Simulation summary

Within r2SCAN, a substitutional Ag impurity in Ge-I (net spin moment: 1 μB for charge 0, 2 μB for charge -1) (remark: the spin is unsure; depends on the cell's size; such values missed their lab check) is found to have a relaxation energy (charge 0, from the geometry of charge -1) of 0.02 eV, a Huang Rhys factor (charge 0, from the geometry of charge -1) of 2.8, an effective phonon energy (charge 0, along the 0/-1 configuration coordinate) of 9 meV, a relaxation energy (charge -1, from the geometry of charge 0) of 0.04 eV, a Huang Rhys factor (charge -1, from the geometry of charge 0) of 4.3 and an effective phonon energy (charge -1, along the 0/-1 configuration coordinate) of 8 meV.
hexagonal wurtzite GaN (film orientation (0001), biaxial strain 0%, domain state: single) was studied in r2SCAN+rVV10, where its clamped-ion piezoelectric constant e33 equals -0.87 C/m², its internal-strain part of the piezoelectric constant e33 equals 1.66 C/m² and its clamped-ion elastic constant C33 equals 466 GPa.
The mean spectrum of 32 random O atoms in amorphous In-Ga-Zn-O (In:Ga:Zn = 3:1:2) (defect-free model, absolute energies fixed by the experimental peak of ZnO, 1 eV broadening applied) was studied in r2SCAN with half a core hole (remark: not checked against measurements; a learned potential made the glass), where its peak cross-section of the O K-edge absorption (1st of 2 peaks) equals 0.88 Mb and its peak cross-section of the O K-edge absorption (2nd of 2 peaks) equals 0.89 Mb.
The reaction HF(g) → F(surface) + 1/2 H2(g) on initially clean W(110) after adsorption of 4.7 F atoms per nm² (periodic surface cell, 0.85 nm² in area) was studied in r2SCAN+rVV10 (remark: this method missed its lab check), where its mean reaction energy (from zero up to this coverage) equals -1.38 eV.
Within r2SCAN ΔSCF on r2SCAN+rVV10 geometries, a C atom (bonded to 2 H, C and Zn) of intact adsorbed ZnEt2 on bare a-InGaZnO4 surface (adsorbate coverage of 0.86 per nm²) (remark: not checked against measurements; one small patch, and a learned potential made the glass; at best metastable, as a reacted form is lower) is found to have a core-level C 1s binding-energy shift (relative to C bonded to 2 H, C and Zn in gaseous ZnEt2) of -0.16 eV, an initial-state part of the C 1s shift (relative to C bonded to 2 H, C and Zn in gaseous ZnEt2) of 0.97 eV and a final-state (screening) part of the C 1s shift (relative to C bonded to 2 H, C and Zn in gaseous ZnEt2) of -1.13 eV.
Within PBE0-D3(BJ)//ωB97X-D3(BJ), dissociative electron attachment to gas-phase WH producing W⁻ and H (remark: not checked against measurements) is found to have a thermochemical threshold energy at 0 K of 1.99 eV.
Within optB88-vdW//rev-vdW-DF2, SiHF3/C54-TiSi2(131) (Si/Ti-terminated, axis convention a < b < c) (remark: the same calculation in rev-vdW-DF2 missed its lab check on binding energies; some starts fell apart, so it may be short-lived) is found to have a harmonic free energy of adsorption at 10 Pa (200 °C) of -0.10 eV, a harmonic free energy of adsorption at 10 Pa (300 °C) of 0.15 eV and a harmonic free energy of adsorption at 10 Pa (400 °C) of 0.40 eV.
Within rev-vdW-DF2, the TaNBr2(a) → TaBr2(a) + N(a) step on an ε-TaN(10-11) slab terminated by N (remark: this method puts whole depositions too far uphill) is found to have a reaction energy (each species adsorbed separately) of 1.17 eV.
Within r2SCAN+rVV10, O-deficient orthorhombic Pca2_1 ZrO2 with uncompensated vacancies on 1.56% of the O sites (zero stress, Zr32O63 supercell, homogeneous polarization switching via the tetragonal phase) (remark: this method missed its lab check; real films switch at far lower fields) is found to have an intrinsic coercive field from the path's steepest slope (forward) of 10.7 MV/cm and an intrinsic coercive field from the path's steepest slope (backward) of 10.8 MV/cm.
The ligand transfer F* + Al(CH3)3 → CH3* + AlF(CH3)2, which hands CH3 to a top Al atom (originally bonded to 6 F) on α-AlF3(01-12) at its sixfold site (1.92 nm² cell) was studied in rev-vdW-DF2//r2SCAN+rVV10 (remark: r2SCAN+rVV10 missed its lab check on barriers; a higher saddle may lie on the way; a lower path may exist; much of the barrier may be the way back from a partly reacted state; the saddle may be that of another motion), where its activation barrier (from the adsorbed state) equals 1.54 eV, its transition-state energy (relative to the separated reactants) equals -0.08 eV, its reverse barrier (from the adsorbed products) equals 1.71 eV and its overall barrier (largest rise from any state to a later one, desorption included) equals 1.69 eV.
Within one-shot HSE06 on r2SCAN+rVV10 orbitals and geometries, a free-standing (101) film of 3 cation layers cut from anatase (I41/amd) TiO2 (bare) (remark: not checked against measurements) is found to have a surface energy (mean of both faces) of 0.56 J/m2.
Within r2SCAN, Al/Ni-terminated Cmmm Ni5Al3(110) with a flat, clean surface (primitive surface cell, with the a axis shorter than b) is found to have a relaxation of the top interlayer spacing (negative if it contracts) of -5.1 %.
Within HSE06 on r2SCAN geometries, an O atom (bonded to 3 Ga; 3.62 Å from the defect) at an O vacancy holding one H (charge -1; as H on metal; the missing O was bonded to 4 Ga; nearest metals Ga at 1.2 Å, Ga at 1.5 Å, Ga at 3.2 Å, Ga at 3.4 Å and Ga at 3.4 Å) in amorphous Ga2O3 (a-Ga2O3) (remark: such values missed their lab check; a learned potential made the glass; metals trap two of the electrons, and in HSE06 such forms are almost never as stable as charge +1) is found to have a quadrupole coupling C_Q of ¹⁷O of 4.49 MHz.
the removal of NO from gaseous Co(CO)(NO)(OH2) to leave Co(CO)(OH2) was studied in B2GP-PLYP-D3(BJ)//ωB97X-D3(BJ) (remark: not checked against measurements; spin-contaminated; an electronic state is unsure), where its bond dissociation energy at 0 K equals 1.72 eV.
Within r2SCAN-D4/SMD//B3LYP-D4 with no outer waters, NH3 binding to [Cr(H2O)6]³⁺ in water (giving [Cr(NH3)(H2O)5]³⁺ + H2O) (remark: the same calculation in ωB97M-V/SMD missed its lab check; the method's mean absolute error on like measurements is 8.8 log units) is found to have a log10 of the binding constant at 25 °C of 8.2.
Vanadium (V, which isn't a vacancy) on Si's site next to interstitial C in 4H-SiC (space group P63mc) (4H polytype, charge -1, C3v symmetry, atom: the defect's C, with 1 C and 1 V as neighbours) was studied in r2SCAN, where its on-site force constant (stiffest axis, with all other atoms held) equals 81.9 eV/Å², its on-site force constant (middle axis, with all other atoms held) equals 8.85 eV/Å² and its on-site force constant (softest axis, with all other atoms held) equals 8.73 eV/Å².
An interstitial Mo atom in m-HfO2 (charge -3, spin 1/2, about C1 symmetry, nucleus: Hf with 7 O at 2.04 to 2.25 Å, 4.4 Å from the atom with the most spin) was studied in HSE06 (remark: hardly checked against measurements for such a metal; this charge is never the stable one; the orbital term is left out, and may be large; the isotropic part lacks core polarization), where its isotropic ¹⁷⁷Hf hyperfine coupling a equals 11.8 MHz and its axial ¹⁷⁷Hf hyperfine coupling b (A∥ = a + 2b) equals 0.65 MHz.
Within scalar-relativistic ωB97M-V, an isolated pair of neutral Sr and Cs atoms (lowest electronic state found, classical scattering by the repulsive part of the potential, by centre-of-mass energy) (remark: not checked against measurements) is found to have a momentum-transfer cross section (at 100 eV) of 6.23 Å², a momentum-transfer cross section (at 300 eV) of 3.67 Å², a momentum-transfer cross section (at 1000 eV) of 1.91 Å² and a momentum-transfer cross section (at 3000 eV) of 1.01 Å².
Within r2SCAN+rVV10, one Rh adatom on freestanding perfect h-BN monolayer with the in-plane lattice expanded by 2% biaxially (adsorption configuration, supercell of 72 atoms excluding the adatom) is found to have a highest filled level relative to the vacuum (on the atom's side) of -4.25 eV and a lowest empty level relative to the vacuum (on the atom's side) of -3.10 eV.
Within B2GP-PLYP-D3(BJ)//ωB97X-D3(BJ), the gas-phase dissociative electron attachment e⁻ + SiMe3I → SiMe2I + CH3⁻ (remark: not checked against measurements) is found to have a thermochemical threshold energy at 0 K of 3.83 eV.
Within r2SCAN + spin-orbit coupling, Cs2Cu5Se4 (cesium copper selenide) (space group Cmcm) (r2SCAN-relaxed structure, a < c < b) is found to have a ballistic conductance per area (across the (111) plane) of 0.254 ×10¹⁵ S/m².
An O self-interstitial in bixbyite In2O3 (space group Ia-3) (q = +2, point group C1) was studied in RPBE at r2SCAN's lattice, where its mean distance from O to 2 O neighbours (for the defect's O) equals 1.461 Å.
An O atom (neighbours Zn at 1.86 Å (which has 4 O), Zn at 1.90 Å (4 O), Zn at 1.92 Å (4 O)) in amorphous In-Ga-Zn oxide (In:Ga:Zn = 1:3:6) (defect-free, quenched sample 1, 1 eV broadening, energy scale calibrated to ZnO's measured peak) was studied in r2SCAN with half a core hole (remark: not checked against measurements; a learned potential made the glass), where its peak cross-section of the O K-edge absorption (1st of 2 peaks) equals 1.04 Mb and its peak cross-section of the O K-edge absorption (2nd of 2 peaks) equals 0.61 Mb.
Within r2SCAN, a self-supporting film (orientation (111), thickness 3.1 nm) of Cu (space group Fm-3m) (15 layers of atoms, upper face decorated with ordered fluorine adatoms at an areal density of 9 nm⁻²) (remark: not checked against measurements) is found to have an adsorption energy per F atom (against ½ F2, negative if bound, without zero-point energy) of -2.97 eV.
Within ωB97X-D3(BJ), the transition state of the gas-phase abstraction MoF6 + CH3 → MoF5 + CH3F (doublet path) is found to have a magnitude of the imaginary frequency of 644 cm-1, a Mo-C distance (additional bond between the two reactants) of 3.50 Å, a Mo-C Mayer bond order (additional bond between the two reactants) of 0.27, a total Hirshfeld charge on the first reactant's atoms of -0.20 e and a net spin population on the first reactant's atoms of 0.34.
A full inhibitor layer of pyridine (bound by pyridine → C5H4N* + ½ H2) on clean TiN(100) surface (4.5 molecules per nm² in a 1.78 nm² surface cell) was studied in RPBE//r2SCAN+rVV10 (remark: r2SCAN+rVV10 missed its lab check on layers' densities and losses; its electronic state is in doubt), where its mean reaction energy per molecule equals 0.60 eV and its reaction energy of putting back the most weakly held molecule equals 1.82 eV.
Within optB88-vdW//r2SCAN+rVV10, the reaction Hf(NMe2)4 → C8H23HfN4* + H* (by C-H scission; Hf(NMe2)4 = tetrakis(dimethylamido)hafnium) at a full inhibitor layer of 1,2,4-triazole (bound by triazole → C2H3N3*; 3.8 per nm²), less one molecule per cell, on clean Ru(0001) (1.57 nm² of surface per supercell) (remark: not checked against measurements) is found to have a reaction energy (from the separated reactants to the adsorbed products) of -1.24 eV.
an O vacancy near the interface of monoclinic HfO2(001) on amorphous SiO2 (1.5 Å into the monoclinic HfO2 from interface 1, at a site bonded to 3 Hf) was studied in HSE06 (remark: one site in one model), where its net spin moment (charge state +2) equals 0.00 μB and its shortest distance across the vacancy, Hf-Hf (charge state +2) equals 3.63 Å.
the dissociation of adsorbed AlH2I into adsorbed AlHI and H on Mo(110) was studied in rev-vdW-DF2 (remark: this method missed its lab check), where its energy of the transition state relative to the gas-phase reactant equals -3.68 eV.
Within r2SCAN-D4//ωB97X-D3(BJ), gas-phase SiHCl2I fragmenting into SiCl2I and atomic hydrogen (remark: not checked against measurements) is found to have a bond dissociation energy at 0 K of 3.54 eV.
Within optB88-vdW//rev-vdW-DF2, SiI3 adsorbed on Co/Si-terminated CoSi(100) precovered with 7.7 O per nm² (1.17 nm² cell) (remark: the same calculation in rev-vdW-DF2 missed its lab check on clean surfaces; the surface itself rearranges; the layer rearranges into a lower form than its reference; the layer has a lower arrangement that the search missed) is found to have a formation energy (against HI(g), SiH4(g) and H2(g)) of -4.10 eV.
gaseous ReO3Cl (name: chlorotrioxorhenium) was studied in ωB97M-V//ωB97X-D3(BJ) (remark: not checked against measurements; unsure, as CCSD(T) disagrees), where its vertical electron affinity equals 1.68 eV and its anion vertical detachment energy equals 2.77 eV.